First-principles data

When CsSrCl3 (Cmcm, no. 63) is calculated with r2SCAN meta-GGA, the ρ is 3.15 g/cc, the formation energy with respect to competing phases is 11 meV per atom and the atomization energy per atom is 3.90 eV atom⁻¹.

When BeCr3O6 (Pmn21) is calculated with r2SCAN+U, the theoretical direct gap E_g^dir is 0.59 eV.

When KPrO2 (R-3m, no. 166) is calculated with r2SCAN meta-GGA, the formation energy from the elements is -2.8 eV atom⁻¹.

We ran a learned potential, on a structure that the potential relaxed and DFT didn't on Na6Si2O7 (P-1, no. 2) and found that its equilibrium volume V_0 from ML force field relaxation only (no DFT relaxation) is 12.87 Å3/atom, its MLFF formation energy E_form of the MLFF-optimised structure without DFT re-optimisation is -2.435 eV atom⁻¹ and its ΔE_MLIP vs. competing phases (MLIP-relaxed, not DFT-relaxed) is 64 meV per atom. Experiment gives Na6Si2O7 (phase not stated) a formation enthalpy of -3632 kJ/mol, or -2.5095 eV/atom (298 K).